| Compound | Symmetry | System | Theory | Remark | Result | measured |
|---|---|---|---|---|---|---|
| In₆GaSn₂ | C2/m, #12 | neutral Ga-on-In antisite (GaIn) (next to 9 In and 2 Sn), 27-atom host supercell | r2SCAN | - | average displacement of first-nearest-neighbor atoms away from the defect site -0.069 Å; maximum displacement of a host atom from its unrelaxed position 0.106 Å | - |
| Hf₂TaSe₄Te₂ | P3m1, #156 | neutral Se monovacancy (VSe) (site 2 of 4), 36-atom host supercell | SCAN+rVV10 | - | DOS within ~0.4 eV of EF 0.413 states/eV per atom | - |
| TaMoC₂ | P6̄, #174 | neutral Ta monovacancy (VTa) (site 2 of 3), 36-atom host supercell | r2SCAN | - | DOS within ~0.4 eV of EF 0.361 states/eV per atom | - |
| TiVFeCo | F4̄3m, #216 | Nb replacing Ti (Nb_Ti), 1-in-8 replacement | r2SCAN+rVV10 | doubtful | DOS within ~0.4 eV of EF 0.764 states/eV per atom; spin polarization near the Fermi level 57.90 %; net magnetic moment of the simulation cell (spin only) 15.51 Bohr magnetons; largest on-site spin moment 1.641 Bohr magnetons | - |
| stannite Cu₂ZnSiTe₄ | I4̄2m, #121 | vanadium replacing Si, 1-in-4 replacement | PBEsol | - | net magnetic moment of the simulation cell (spin only) 1 Bohr magnetons; largest on-site spin moment 1.384 Bohr magnetons | - |
| CsTlF₂ | C2/m, #12 | - | mTASK | - | computed band gap Eg 6.25 eV | - |
| SnS₂ | R3̄m, #166 | - | optB86b-vdW | - | computed maximum bandgap in the neighbourhood of the Fermi energy 1.359 eV; computed E_LUMO − E_HOMO 1.359 eV | SnS2 (P-3m1): band gap = 2.28 eV (single crystal, p-type, halogen-free vapor transport, 5% excess sulfur) |
| Hf₄SeS₃Te₄ | Cm, #8 | - | PET-MAD-S 1.6 (machine-learned potential) | doubtful: it includes the strain energy of another functional's geometry | enthalpy of formation -1.37 eV atom⁻¹ | - |
| Ru3Rh | P63/mmc | Mn substituting for Ru, 1 in 18 | PET-OMat-S (machine-learned potential) | - | substitutional energy -0.18 eV | - |
| BaScSi | P4/nmm | (101) surface, 8.0 Å film | HSE06 | - | computed band gap Eg 0.00 eV | - |
| ScTlGeCl₆ | - | (112̄0)-cut slab, film thickness ~10 Å, plane indexed on the ordered lattice, Br replacing the outermost Cl atoms | PBEsol | - | computed band gap Eg 2.90 eV | - |
| BaSrAg2Zn2 | P-3m1 | (11-20) surface, 6.9 Å film | PET-OMAD-S (machine-learned potential) | - | surface energy per unit area 0.64 J m-2 | - |
| Hf₃Cu | P4/mmm, #123 | - | PBEsol | - | bulk elastic modulus 124 GPa | - |
| SrSbO₂Cl | P2₁/m, #11 | (010) face, thickness t = 6.2 Å | r2SCAN | - | surface energy per unit area 0.48 J m-2 | - |
| In10AlGaP12 | Cm | - | mBJ | - | computed band gap Eg 1.71 eV | - |
| TiFePt₂ | - | (100)-cut slab, t_film ≈ 8 Å, surface ∥ parent {110}_tet | LDA | doubtful | net magnetization 0.55 μB/atom | - |
| Zr₂ZnIn | - | (100)-cut slab, approximately 11 Å in thickness, {110}-oriented in the parent tetragonal frame, tin in place of the outermost indium | HSE06 | - | workfunction 3.90 eV | - |
| Sc₅Sb₃AsS | Imm2, #44 | - | r2SCAN | - | enthalpy of formation -1.37 eV atom⁻¹ | - |
| ScTiSi | P4/nmm, #129 | Ta replacing Ti (TaTi), 1-in-8 replacement | SevenNet-l3i5 (machine-learned potential) | - | substitutional energy 0.29 eV | - |
| Ti₂TaP | Cmcm, #63 | - | r2SCAN | - | DOS within ~0.4 eV of EF 0.649 states/eV per atom; polycrystalline shear modulus in the Voigt-Reuss-Hill approximation 96.57 GPa; Hill-averaged Young's modulus 246.1 GPa; ν_VRH 0.274; longitudinal wave velocity of the polycrystalline aggregate 6.124 km/s; polycrystalline transverse sound velocity 3.416 km/s | - |
| TaCuZn₂ | P4mm, #99 | - | HSE06 | - | DOS within ~0.2 eV of EF 0.330 states/eV per atom; Fermi-surface average of vF 7.887 10⁵ m/s | - |
| Pt₂Cu₃ | Pm, #6 | neutral N interstitial (Nᵢ), 30-site supercell, μ_Cu at the Cu-rich limit | r2SCAN+SOC | doubtful: it includes the strain energy of another functional's geometry | defect formation energy 2.44 eV | - |
| V₂GaC MAX phase | - | - | r2SCAN-L | - | DOS within ~0.4 eV of EF 0.596 states/eV per atom | - |
| Cd₅HgS₂Se₄ | P3, #143 | Sb replacing S (SbS) (next to 3 Cd and 1 Hg), 16.7% Sb substitution | r2SCAN+rVV10 | - | net magnetic moment of the simulation cell (spin only) 1 Bohr magnetons; largest on-site spin moment 0.229 Bohr magnetons | - |
| Ca₅Ag₄Zn | P4/mmm, #123 | (110) face, thickness t = 7.8 Å | PBEsol | - | workfunction 3.01 eV | - |
| LiO2 | Pbca | (001) surface, 7.4 Å film | r2SCAN | - | ⟨dNN⟩ 1.551 Å; film thickness t from the outermost nuclear positions 6.149 Å; minimum atomic pair distance r_min 1.331 Å | - |
| MgBe₂Zn₂S₅ | R3m, #160 | Ga replacing Zn (GaZn) (site 2 of 2), 1-in-6 replacement | r2SCAN+D4 | - | net magnetic moment of the simulation cell (spin only) 1 Bohr magnetons; largest on-site spin moment 0.255 Bohr magnetons | - |
| Ta₂PtPd₄ | C2/m, #12 | (001) face, thickness t = 12.6 Å | r2SCAN+SOC | - | workfunction 4.63 eV | - |
| Pd₄Au₃In₂ | C2/m, #12 | neutral In monovacancy (VIn), 36-atom supercell, referenced to the pure elements | PBEsol | doubtful | defect formation energy 2.84 eV | - |
| In₃Se₄ | - | Pb replacing In (PbIn) (6-fold site) in a sheet, 1-in-12 replacement | r2SCAN | - | workfunction 5.12 eV | - |
| Al₃GaP₂As₂ | I4/mmm, #139 | - | GFN1-xTB (tight binding) | - | atomic volume 17.2 Å^3/atom | - |
| LaCrAs2 | R-3m | (11-20) surface, 4.0 Å film | HSE06 | doubtful: it includes the strain energy of another functional's geometry | surface energy per unit area 0.97 J m-2 | - |